[r²SCAN+rVV10] NbN2F5 (Imm2): energy above hull = 61 meV/atom, cohesive energy = 5.07 eV/atom, density = 2.80 g/cm³
[r²SCAN+rVV10] monoclinic Be2I3Cl (Cm, monoclinic): hole mass (at 4° from a) = 2.1 m_e, hole mass (along b) = 2.3 m_e, hole mass (at 4° from the normal to the ab plane) = 4.1 m_e
[DFT (r2SCAN)] orthorhombic Pd8Zn2Se (Immm, orthorhombic): colour CIELAB (L*) = 81, colour CIELAB (a*) = -1, colour CIELAB (b*) = 5, colour CIELAB (C*) = 5
[r²SCAN+rVV10] monoclinic Y6Bi3As2Te (C2/m, monoclinic) (remark: metallic, and in good metals electrons carry most of the heat): bulk over shear modulus = 1.56, longitudinal sound speed = 4.27 km/s, transverse sound speed = 2.51 km/s, mean sound speed = 2.79 km/s, Debye temperature = 272 K, minimum lattice thermal conductivity = 0.56 W/(m K)